Computed values

ordered In0.5Ga0.5S0.5Se0.5 in P3m1, #156, atomically thin sheet, thickness 1 layer; LDA (remark: doubtful: it includes the strain energy of another functional's geometry); formation energy -0.49 eV/atom
HfZrTiN3 in Imm2, (010) surface, 4.5 Å film; LDA; density of states within about 0.2 eV of the Fermi level 0.507 states/eV per atom
1T-SnSe2 in P-3m1, sheet, 4 layers; PBE+D3(BJ); cleavage energy 0.38 J/m2
ordered In0.375Ga0.625Te0.375Se0.625 in P3m1, #156; PBE+D3(BJ); lattice constant a 3.977 Å; lattice constant c 32.90 Å